{"formula": "Sr6Mg7H26", "sg": "C2/m", "xc": "DFT-r2SCAN", "nearest-neighbour Mg–H distance [Å]": 1.87, "nearest-neighbour Sr–H distance [Å]": 2.43}
{"formula": "GST124", "sg": "R3m", "xc": "HSE06 + SOC", "ratio of a-axis electrical conductivity to relaxation time at 300 K without doping [×10¹⁸ per Ω m s]": 3.5, "ratio of a-axis electrical conductivity to relaxation time at 600 K without doping [×10¹⁸ per Ω m s]": 5.8, "ratio of a-axis electrical conductivity to relaxation time at 900 K without doping [×10¹⁸ per Ω m s]": 8.2, "intrinsic c-axis conductivity per unit relaxation time (σ_c/τ) at T = 300 K [×10¹⁸ per Ω m s]": 1.5, "intrinsic c-axis conductivity per unit relaxation time (σ_c/τ) at T = 600 K [×10¹⁸ per Ω m s]": 2.1, "intrinsic c-axis conductivity per unit relaxation time (σ_c/τ) at T = 900 K [×10¹⁸ per Ω m s]": 2.8}